formula & symmetry & system & theory & result & lab value \\
\hline
lithium zinc gallium nitride (Li$_7$Zn$_4$GaN$_6$) & C222, No. 21 & (310) surface & r2SCAN meta-GGA & E$_{vac}$ − E$_{VBM}$ 3.64 eV & - \\
Mg$_{32}$InBi$_{26}$ intermetallic & P$\bar{3}$1m, No. 162 & - & r2SCAN+rVV10 & elastic shear modulus 17 GPa; Young's modulus 45 GPa & - \\
MoO$_3$ (molybdic oxide) & R3, No. 146 & - & r2SCAN+U & D$_{calc}$ 3.46 g/cm^3; formation energy ΔE$_{cp}$ relative to the most competing phases 28 meV/atom & MoO3 (orthorhombic layer structure, Pbnm, Pnma): density = 4.709 g/cm³ (298 K, from lattice parameters) \\
SnHPO$_3$ (stannous phosphite) & Cc, No. 9 & - & r2SCAN meta-GGA & bulk modulus 15 GPa & - \\
strontium scandium hafnium nitride (SrSc$_2$Hf$_2$N$_5$) & Cm, No. 8 & - & a learned potential, on a structure that the potential relaxed and DFT didn't & V$_{MLIP}$ (MLIP-relaxed geometry, not DFT-relaxed) 12.47 Å^3/atom; ΔE$_f$ with both energy and relaxation from an ML potential instead of DFT -1.781 eV/atom; energy relative to competing phases from a machine-learning potential, on a geometry optimized with the potential but not with DFT 102 meV/atom & - \\
magnesium palladium hafnium bromide (Mg$_6$PdHf$_5$Br$_{36}$) & P321, No. 150 & - & HSEsol & net magnetic moment μ 0.00 μB/atom & - \\
chromium aluminum antimonide (CrAlSb$_2$) & Imm2, No. 44 & (001) surface & r2SCAN+rVV10 & surface formation energy 0.95 J/m² & - \\
MoB$_2$O$_6$ & P2/c, No. 13 & - & r2SCAN+U+rVV10 & formation energy per atom -2.24 eV/atom & - \\